Within HSE06 on r²SCAN geometries, a Zn atom (bonded to 4 O; 2.89 Å from the defect) at an O vacancy (charge +2; the missing O was bonded to 4 Zn; nearest metals Zn at 2.1 Å, Zn at 2.3 Å, Zn at 2.3 Å, Zn at 2.4 Å and Zn at 2.9 Å) in amorphous ternary oxide containing gallium and zinc in a mole ratio of 1 to 5 (remark: such values missed their lab check; a learned potential made the glass) is found to have a ⁶⁷Zn NMR quadrupolar coupling parameter C_Q of -21.2 MHz.

A Zn atom (bonded to 4 O; 3.59 Å from the defect) at an O vacancy holding one H (charge -1; as H on metal; the missing O was bonded to 2 In and 1 Zn; nearest metals In at 2.1 Å, In at 2.1 Å, Zn at 2.2 Å, Zn at 2.7 Å and Zn at 3.6 Å) in reduced-density amorphous InGaZnO₄ (ρ = 4.75 g cm⁻³) was studied in DFT (r2SCAN) (remark: such values missed their lab check; a learned potential made the glass; metals trap two of the electrons, and in HSE06 such forms are almost never as stable as charge +1), where its ⁶⁷Zn NMR quadrupolar coupling parameter C_Q equals 11.5 MHz and its electric field gradient asymmetry parameter equals 0.53.

A Zn atom (bonded to 4 O at 1.91 to 2.03 Å) in amorphous In-Zn oxide (In:Zn = 1:5) (defect-free, quenched sample 1) was studied in LAK on r²SCAN geometries (remark: such values missed their lab check; a learned potential made the glass), where its ⁶⁷Zn NMR quadrupolar coupling parameter C_Q equals 22.9 MHz.

Within HSE06 on r²SCAN geometries, a Zn atom (bonded to 4 O; 3.50 Å from the defect) at an O vacancy (charge 0; the missing O was bonded to 1 In, 1 Ga and 1 Zn; nearest metals Ga at 1.7 Å, In at 1.8 Å, Zn at 2.5 Å, Zn at 3.3 Å and Zn at 3.5 Å) in amorphous In-Ga-Zn oxide (In:Ga:Zn = 1:3:6) (remark: such values missed their lab check; a learned potential made the glass) is found to have a ⁶⁷Zn NMR quadrupolar coupling parameter C_Q of 23.1 MHz.

A Zn atom (with a share of the trapped electrons; neighbours O at 1.94 and 2.06 Å; nearest metal Zn at 2.50 Å; 1.07 Å from the defect) at an O vacancy holding one H (charge -1; as H on metal; the missing O was bonded to 4 Zn; nearest metals Zn at 1.1 Å, Zn at 1.6 Å, Zn at 2.2 Å, Zn at 3.2 Å and Zn at 3.3 Å) in amorphous In-Ga-Zn oxide (In:Ga:Zn = 1:1:4) was studied in DFT (r2SCAN) (remark: such values missed their lab check; a learned potential made the glass; metals trap two of the electrons, and in HSE06 such forms are almost never as stable as charge +1; includes a lasting rearrangement of the glass), where its ⁶⁷Zn NMR quadrupolar coupling parameter C_Q equals 39.7 MHz and its electric field gradient asymmetry parameter equals 0.68.

Within DFT (r2SCAN), a Zn atom (bonded to 4 O at 1.91 to 2.06 Å) in amorphous Ga-Zn oxide (Ga:Zn = 1:2) (defect-free, quenched sample 1) (remark: such values missed their lab check; a learned potential made the glass) is found to have a ⁶⁷Zn NMR quadrupolar coupling parameter C_Q of 22.7 MHz and an electric field gradient asymmetry parameter of 0.72.

Within HSE06 on r²SCAN geometries, a Zn atom (bonded to 4 O at 1.90 to 2.07 Å) in amorphous oxide with a metal composition of In:Ga:Zn = 1:1:2 (defect-free, melt-quenched sample 6) (remark: such values missed their lab check; a learned potential made the glass) is found to have a ⁶⁷Zn NMR quadrupolar coupling parameter C_Q of 20.1 MHz.

Within LAK on r²SCAN geometries, a Zn atom (bonded to 4 O at 1.94 to 2.02 Å) (the 2nd highest in coupling of 3 such) in amorphous ternary oxide containing indium and zinc in a mole ratio of 1 to 3 (defect-free, melt-quenched sample 4) (remark: such values missed their lab check; a learned potential made the glass) is found to have a ⁶⁷Zn NMR quadrupolar coupling parameter C_Q of 16.6 MHz.

Within DFT (r2SCAN), a Zn atom (bonded to 4 O; 3.80 Å from the defect) at interstitial H (charge -1; as a hydroxyl; nearest metals In at 2.5 Å, In at 2.6 Å, In at 2.8 Å, In at 2.8 Å and Zn at 3.4 Å) in amorphous oxide with a metal composition of In:Ga:Zn = 10:1:1 (remark: such values missed their lab check; a learned potential made the glass; it may ionize in a larger cell; metals trap two of the electrons, and in HSE06 such forms are almost never as stable as charge +1) is found to have a ⁶⁷Zn NMR quadrupolar coupling parameter C_Q of -24.1 MHz and an electric field gradient asymmetry parameter of 0.83.

Within HSE06 on r²SCAN geometries, a Zn atom (bonded to 4 O; 2.66 Å from the defect) at interstitial H (charge +1; as a hydroxyl; nearest metals Zn at 2.5 Å, In at 2.5 Å, Zn at 2.7 Å, In at 2.8 Å and Ga at 3.5 Å) in amorphous oxide with a metal composition of In:Ga:Zn = 3:1:2 (remark: such values missed their lab check; a learned potential made the glass; includes a lasting rearrangement of the glass) is found to have a ⁶⁷Zn NMR quadrupolar coupling parameter C_Q of -19.1 MHz.

A Zn atom (bonded to 4 O; to 5 O without the defect; 2.81 Å from the defect) at interstitial H (charge -1; as H on metal; nearest metals Ga at 1.7 Å, In at 2.1 Å, In at 2.4 Å, Zn at 2.8 Å and In at 3.0 Å) in amorphous In-Ga-Zn oxide (In:Ga:Zn = 1:2:1) was studied in DFT (r2SCAN) (remark: such values missed their lab check; a learned potential made the glass; usually not the lowest form at this charge; includes a lasting rearrangement of the glass), where its ⁶⁷Zn NMR quadrupolar coupling parameter C_Q equals 18.0 MHz and its electric field gradient asymmetry parameter equals 0.66.

A Zn atom (bonded to 4 O at 1.93 to 2.11 Å) in amorphous oxide with a metal composition of In:Ga:Zn = 5:1:6 (defect-free, melt-quenched sample 2) was studied in LAK on r²SCAN geometries (remark: such values missed their lab check; a learned potential made the glass), where its ⁶⁷Zn NMR quadrupolar coupling parameter C_Q equals -21.9 MHz.

A Zn atom (bonded to 4 O; 2.38 Å from the defect) at interstitial H (charge -1; as H on metal; nearest metals In at 2.0 Å, In at 2.0 Å, Zn at 2.4 Å, Zn at 2.8 Å and In at 3.6 Å) in amorphous oxide with a metal composition of In:Ga:Zn = 5:1:3 was studied in DFT (r2SCAN) (remark: such values missed their lab check; a learned potential made the glass; usually not the lowest form at this charge), where its ⁶⁷Zn NMR quadrupolar coupling parameter C_Q equals 16.2 MHz and its electric field gradient asymmetry parameter equals 0.58.

Within LAK on r²SCAN geometries, a Zn atom (bonded to 4 O; 3.74 Å from the defect) at an O vacancy holding one H (charge +1; as H on metal; the missing O was bonded to 1 In, 1 Ga and 1 Zn; nearest metals Ga at 1.6 Å, Zn at 2.0 Å, In at 2.4 Å, Zn at 3.5 Å and Zn at 3.7 Å) in amorphous oxide with a metal composition of In:Ga:Zn = 2:1:2 (remark: such values missed their lab check; a learned potential made the glass) is found to have a ⁶⁷Zn NMR quadrupolar coupling parameter C_Q of -21.8 MHz.

Within LAK on r²SCAN geometries, a Zn atom (bonded to 4 O; 3.72 Å from the defect) at interstitial H (charge -1; as a hydroxyl; nearest metals Zn at 2.5 Å, Zn at 2.5 Å, In at 2.5 Å, Zn at 2.6 Å and Zn at 2.8 Å) in amorphous ternary oxide containing indium and zinc in a mole ratio of 1 to 2 (remark: such values missed their lab check; a learned potential made the glass; metals trap two of the electrons, and in HSE06 such forms are almost never as stable as charge +1) is found to have a ⁶⁷Zn NMR quadrupolar coupling parameter C_Q of 13.1 MHz.

Within LAK on r²SCAN geometries, a Zn atom (bonded to 4 O at 1.89 to 2.12 Å) in amorphous oxide with a metal composition of In:Ga:Zn = 2:2:1 (defect-free, melt-quenched sample 2) (remark: such values missed their lab check; a learned potential made the glass; the sign means little, as η is near 1) is found to have a ⁶⁷Zn NMR quadrupolar coupling parameter C_Q of -19.8 MHz.